Compound  Symmetry  System  Method  Remark  Result
Nb2CrFe3 intermetallic  P63/mmc, #194  +2.4% uniaxial strain along [0001]  PBEsol+DMFT  -  maximum long-time d-shell magnetic moment in the paramagnetic phase 0.543 Bohr magnetons; largest equal-time local magnetic moment of any d shell 2.041 Bohr magnetons; quasiparticle mass enhancement 1/Z 1.527
MnLuOTe2  C2/m, #12  -  PBEsol+DMFT  -  maximum long-time d-shell magnetic moment in the paramagnetic phase 4.267 Bohr magnetons; largest equal-time local magnetic moment of any d shell 4.335 Bohr magnetons
HfTiIn4Al6 intermetallic  I-42m, #121  -  PBEsol+DMFT  -  maximum long-time d-shell magnetic moment in the paramagnetic phase 0.162 Bohr magnetons; largest equal-time local magnetic moment of any d shell 1.686 Bohr magnetons; quasiparticle mass enhancement 1/Z 1.050
1T'-MoTe2  -  at 1 GPa  PBEsol+DMFT  -  maximum long-time d-shell magnetic moment in the paramagnetic phase 0.095 Bohr magnetons; largest equal-time local magnetic moment of any d shell 1.754 Bohr magnetons; quasiparticle mass enhancement 1/Z 1.075
Rh2Pt7 intermetallic  Fmmm, #69  on the lattice of Co2Pt7  PBEsol+DMFT  -  maximum long-time d-shell magnetic moment in the paramagnetic phase 0.257 Bohr magnetons; largest equal-time local magnetic moment of any d shell 1.296 Bohr magnetons; quasiparticle mass enhancement 1/Z 1.096
manganese bismuth antimonide (Mn2BiSb3)  Fmm2, #42  on the lattice of Ti2BiSb3  PBEsol+DMFT  -  maximum long-time d-shell magnetic moment in the paramagnetic phase 3.247 Bohr magnetons; largest equal-time local magnetic moment of any d shell 3.462 Bohr magnetons
O1-NiO2  -  +0.8% uniaxial strain along [1-100]  PBEsol+DMFT  -  maximum long-time d-shell magnetic moment in the paramagnetic phase 0.045 Bohr magnetons; largest equal-time local magnetic moment of any d shell 1.193 Bohr magnetons
VFeNi2  P4/mmm  +1% biaxial strain in the (001) plane, other dimensions held  PBEsol+DMFT  -  maximum long-time d-shell magnetic moment in the paramagnetic phase 0.734 Bohr magnetons; largest equal-time local magnetic moment of any d shell 1.931 Bohr magnetons; quasiparticle mass enhancement 1/Z 1.765
Mn3Al5 intermetallic  Cmmm, #65  -  PBEsol+DMFT  -  maximum long-time d-shell magnetic moment in the paramagnetic phase 2.304 Bohr magnetons; largest equal-time local magnetic moment of any d shell 2.782 Bohr magnetons
MnGeO2  Cmc21, #36  +2% biaxial strain in the (010) plane  PBEsol+DMFT  -  maximum long-time d-shell magnetic moment in the paramagnetic phase 4.784 Bohr magnetons; largest equal-time local magnetic moment of any d shell 4.807 Bohr magnetons
Ag7Co3 intermetallic  C2/m, #12  -  PBEsol+DMFT  -  maximum long-time d-shell magnetic moment in the paramagnetic phase 1.512 Bohr magnetons; largest equal-time local magnetic moment of any d shell 1.824 Bohr magnetons; quasiparticle mass enhancement 1/Z 6.181
MnAu3 intermetallic  Pm-3m, #221  -  PBEsol+DMFT  not the ground state  maximum long-time d-shell magnetic moment in the paramagnetic phase 3.942 Bohr magnetons; largest equal-time local magnetic moment of any d shell 4.006 Bohr magnetons
Co4NiCu3  R-3m  +0.5% biaxial strain in the (10-10) plane  PBEsol+DMFT  -  maximum long-time d-shell magnetic moment in the paramagnetic phase 0.959 Bohr magnetons; largest equal-time local magnetic moment of any d shell 1.637 Bohr magnetons; quasiparticle mass enhancement 1/Z 2.440
MnCa2SbO6  C2/m, #12  -  PBEsol+DMFT  not the ground state  maximum long-time d-shell magnetic moment in the paramagnetic phase 3.893 Bohr magnetons; largest equal-time local magnetic moment of any d shell 3.972 Bohr magnetons
CaNiSn intermetallic  P4/nmm, #129  -2% uniaxial strain along [001]  PBEsol+DMFT  -  maximum long-time d-shell magnetic moment in the paramagnetic phase 0.082 Bohr magnetons; largest equal-time local magnetic moment of any d shell 0.943 Bohr magnetons; quasiparticle mass enhancement 1/Z 1.207
Mn2Au4Zn3  C2/m  -  PBEsol+DMFT  -  maximum long-time d-shell magnetic moment in the paramagnetic phase 3.678 Bohr magnetons; largest equal-time local magnetic moment of any d shell 3.772 Bohr magnetons
VWSiC3  P3m1  -  PBEsol+DMFT  -  maximum long-time d-shell magnetic moment in the paramagnetic phase 0.126 Bohr magnetons; largest equal-time local magnetic moment of any d shell 1.685 Bohr magnetons; quasiparticle mass enhancement 1/Z 1.087
iron tungsten silicide (Fe5WSi4)  P4/mmm, #123  -  PBEsol+DMFT  -  maximum long-time d-shell magnetic moment in the paramagnetic phase 0.133 Bohr magnetons; largest equal-time local magnetic moment of any d shell 1.639 Bohr magnetons; quasiparticle mass enhancement 1/Z 1.228
CoPt4Ni3 intermetallic  I4/mmm, #139  at 3 GPa  PBEsol+DMFT  -  maximum long-time d-shell magnetic moment in the paramagnetic phase 1.328 Bohr magnetons; largest equal-time local magnetic moment of any d shell 1.817 Bohr magnetons; quasiparticle mass enhancement 1/Z 1.975
Co2Pt2NiAl  C2/m  +1.5% uniaxial strain along [001]  PBEsol+DMFT  -  maximum long-time d-shell magnetic moment in the paramagnetic phase 1.027 Bohr magnetons; largest equal-time local magnetic moment of any d shell 1.666 Bohr magnetons; quasiparticle mass enhancement 1/Z 2.399
Mn2Fe2Co3 intermetallic  R3m, #160  -  PBEsol+DMFT  -  maximum long-time d-shell magnetic moment in the paramagnetic phase 1.261 Bohr magnetons; largest equal-time local magnetic moment of any d shell 2.173 Bohr magnetons; quasiparticle mass enhancement 1/Z 2.063
NbPt2Al5 intermetallic  I4/mmm, #139  -  PBEsol+DMFT  -  maximum long-time d-shell magnetic moment in the paramagnetic phase 0.166 Bohr magnetons; largest equal-time local magnetic moment of any d shell 1.723 Bohr magnetons; quasiparticle mass enhancement 1/Z 1.065
tin vanadium molybdenum sulfide (SnVMoS6)  P3m1, #156  at 3 GPa  PBEsol+DMFT  -  maximum long-time d-shell magnetic moment in the paramagnetic phase 0.666 Bohr magnetons; largest equal-time local magnetic moment of any d shell 1.883 Bohr magnetons; quasiparticle mass enhancement 1/Z 1.538
ordered Zr0.75Ti0.25O2  P-43m, #215  -  PBEsol+DMFT  -  maximum long-time d-shell magnetic moment in the paramagnetic phase 0.000 Bohr magnetons; largest equal-time local magnetic moment of any d shell 1.181 Bohr magnetons